Compound  Method  Remark  Calculated insulator gap [eV]
4H-SiC/Ca₂Ga₂O₅ interface  dielectric-dependent PBE0  a learned potential made the glass  5.320
amorphous Ti0.6Ga0.4O1.8 on InSb  dielectric-dependent PBE0  a learned potential made the glass; this method failed its lab check  5.157
gallium nitride/Al₀.₇Zr₀.₃O₁.₄₁N₀.₁₆ interface  dielectric-dependent PBE0  a learned potential made the glass  6.016
amorphous Al0.5Y0.5O1.29N0.14 on GaN  dielectric-dependent PBE0  a learned potential made the glass  5.481